Q: What does HISS give for trigonal MgBeZnSe₃ (space group P3m1)?
A: The computed min. direct gap is 3.673 eV.

Task: estimate the HSE06 result for pyrite-type GeN₂.
Answer: computed Eg 3.85 eV

Task: estimate the HSE06 result for W2CrFe (space group Fm-3m) (on the lattice of Ta2CrFe).
Answer: DOS within ~0.2 eV of EF 0.376 states/eV per atom, spin polarization ratio near the Fermi energy 16.84 % and largest single-site spin moment (m_max) 2.970 Bohr magnetons

Task: estimate the HSE06 result for tetragonal Cu₄Si (space group I4/m).
Answer: C33 167.2 GPa, C44 72.02 GPa, VRH Poisson's ratio 0.350, polycrystalline longitudinal elastic wave velocity vl 5.045 km s⁻¹, transverse elastic wave velocity in the polycrystal 2.424 km s⁻¹ and ΘD (elastic) 354.6 K

Task: estimate the PBEsol result for Sn3CSi2 (space group Imm2) (remark: without LO-TO splitting).
Answer: highest-frequency Γ mode without LO–TO splitting 883 cm^-1

Q: What does HSE06 give for monoclinic MgCuAl₄ (space group C2/m)?
A: The V/N is 16.4 Å³/atom.

Q: What does SevenNet-l3i5 (machine-learned potential) give for tetragonal ZrTiPd (space group P4/mmm) (remark: without LO-TO splitting)?
A: The highest-frequency Γ mode without LO–TO splitting is 234 cm^-1.

Q: What does optB88-vdW give for tetragonal Ba₄ZnIn (space group P4/mmm)?
A: The formation enthalpy is -0.29 eV/atom.

Task: estimate the HSE06 result for tetragonal BaZrCu (space group P4/nmm).
Answer: formation enthalpy 0.20 eV/atom

Task: estimate the LDA result for tetragonal MnFeAl (space group P4/nmm).
Answer: net magnetization 0.35 μB per atom

Q: What does GW (G0W0 from PBEsol) give for trigonal ordered Si₀.₅Ge₀.₅ (space group P3m1) (at 4.5 GPa)?
A: The computed Eg is 0.89 eV.
Experimentally, Si0.5Ge0.5 (alloy, amorphous) has an optical gap of 1.45 eV (film, hydrogenated a-Si,Ge:H, about 50 at.% Ge, glow discharge, Tauc plot).

Q: What does PBEsol give for monoclinic Sc₄GeO₈ (space group C2/m) (remark: doubtful)?
A: The hole effective mass (harmonic mean over directions) is 6.345 m_e.

Task: estimate the PBEsol result for Hf2Sn2SeS (space group P4mm) (remark: without LO-TO splitting).
Answer: highest-frequency Γ mode without LO–TO splitting 274 cm^-1

Q: What does r2SCAN give for tetragonal MoRu₂Cu (space group P4/mmm)?
A: The volumetric mass density is 10.99 g cm⁻³, the average nearest-neighbor distance is 2.598 Å, the unit-cell edge length a is 3.108 Å, the length of lattice vector c is 5.656 Å and the average nearest-neighbor distance at the 12-coordinate Ru site is 2.732 Å.

Task: estimate the optB88-vdW result for YRh (space group P63/mmc).
Answer: DOS within ~0.2 eV of EF 0.438 states/eV per atom and mean magnitude of the group velocity on the Fermi surface 4.523 10⁵ m/s

Q: What does r2SCAN give for monoclinic BaSrC₂O₆ (space group Pm)?
A: The static relative permittivity is 7.7.

Q: What does LDA give for trigonal CdHg₅Te₆ (space group P3m1) (+0.8% uniaxial strain along [0001])?
A: The V/N is 34.0 Å³/atom.

Q: What does r2SCAN give for monoclinic Cu₂CdSnSeTe₃ (space group Cm)?
A: The minimum distance from Se to its nearest neighbors is 2.434 Å and the distance from selenium to the furthest atom in its first coordination sphere is 2.685 Å.

Task: estimate the LDA result for hexagonal Ni₂Si₃ (space group P6₃/mmc).
Answer: formation enthalpy -0.50 eV/atom

Q: What does PBEsol give for tetragonal Ag₂AuCu (space group P4/mmm)?
A: The softest optical mode frequency at q = 0 (negative if unstable) is 72.48 cm^-1, the phonon-induced electrical resistivity parallel to the basal plane at 300 K is 2.515 μΩ·cm, the c-axis electron-phonon resistivity at 300 K is 2.773 μΩ·cm, the electron-phonon interaction constant lambda is 0.161 and the mean free path le of conduction electrons at 300 K is 34.84 nm.

Q: What does r2SCAN+SOC give for tetragonal O (space group P4₂/mnm) (at 3 GPa)?
A: The net magnetization is 1.00 μB per atom.

Task: estimate the r2SCAN result for hexagonal MoCoSi (space group P6̄2m) (remark: doubtful: the average over energy may be far from the value at the Fermi level itself, and can even change the other way).
Answer: DOS within ~0.2 eV of EF 0.905 states/eV per atom

Q: What does PBEsol give for cubic TaMn (space group Pm3̄m)?
A: The formation enthalpy is -0.28 eV/atom.

Task: estimate the r2SCAN result for tetragonal ordered Si₀.₁₂₅Ge₀.₈₇₅ (space group P4̄m2).
Answer: formation enthalpy 0.01 eV/atom

Q: What does PBEsol give for triclinic ordered Ga₂Te₁.₅Se₁.₅ (space group P1) (remark: doubtful)?
A: The relative permittivity εr (electronic contribution, averaged over directions) is 9.852 and the directionally averaged long-wavelength refractive index is 3.139.

Q: What does GFN1-xTB (tight binding) give for monoclinic ZrTiSe₂S₄ (space group Pm) (remark: doubtful: it relaxed to a cell whose proportions differ from the given one's by over 8%)?
A: The hole effective mass (harmonic mean over directions) is 0.628 m_e and the maximum zone-centre vibrational frequency of the computational cell is 515.1 cm^-1.

Task: estimate the AM05 result for cubic SrZn₃O₄ (space group Pm3̄m) (remark: without LO-TO splitting).
Answer: highest-frequency Γ mode without LO–TO splitting 592 cm^-1

Task: estimate the mBEEF result for rhombohedral Ca₂Pt₃Rh (space group R3̄m).
Answer: DOS within ~0.2 eV of EF 0.381 states/eV per atom

Task: estimate the r2SCAN+rVV10 result for tetragonal V₄NiZn (space group P4/mmm).
Answer: V/N 12.7 Å³/atom

Q: What does r2SCAN give for cubic ordered Sc₀.₇₅Al₀.₂₅N (space group Pm3̄m) (at 15 GPa)?
A: The V/N is 10.2 Å³/atom.

Q: What does HISS give for tetragonal MgCoGe (space group P4/nmm) (+1.5% biaxial strain in the (001) plane)?
A: The computed Eg is 0.00 eV.

Task: estimate the r2SCAN result for tetragonal K₂Sr₂AsP (space group P4̄m2).
Answer: computed Eg 1.53 eV